Calculated properties

transition-state theory on HSE06-D3(BJ)//r2SCAN+rVV10 with a ωB97M-V cluster correction predicts that the reaction O-Sn(NMe2)(OH)2* + H2O → O-Sn(OH)3* + HNMe2 (co-reactant's ligand exchange; following O-H* + Sn(NMe2)4 → O-Sn(NMe2)3* + HNMe2 and then O-Sn(NMe2)3* + H2O → O-Sn(NMe2)2(OH)* + HNMe2 and then O-Sn(NMe2)2(OH)* + H2O → O-Sn(NMe2)(OH)2* + HNMe2; the grafted Sn is bonded to one O of the surface) on SiO2(101) (α-cristobalite, 4.9 single silanols/nm²) (periodic cell with a 1.63 nm² cross section) (remark: r2SCAN+rVV10 missed its lab check on barriers; the products lie above the transition state) has a log10 of the rate of crossing the barrier in s⁻¹ (from the gas at 1 Torr, per free site, 300 °C) of 4.8, a log10 of the rate of crossing the barrier in s⁻¹ (from the gas at 1 Torr, per free site, 400 °C) of 4.4, a log10 of the rate constant of crossing the barrier in s⁻¹ (from the adsorbed state, 100 °C) of 9.1, a log10 of the rate constant of crossing the barrier in s⁻¹ (from the adsorbed state, 200 °C) of 9.9, a log10 of the rate constant of crossing the barrier in s⁻¹ (from the adsorbed state, 300 °C) of 10.4 and a log10 of the rate constant of crossing the barrier in s⁻¹ (from the adsorbed state, 400 °C) of 10.8.